Calculated properties

Task: estimate the DFT-HSE06 result for the (111) surface plane of L12-ordered Cu₃Ag (4.3 Å film) (remark: doubtful: it includes the strain energy of another functional's geometry).
Answer: surface energy σ 1.07 J m⁻²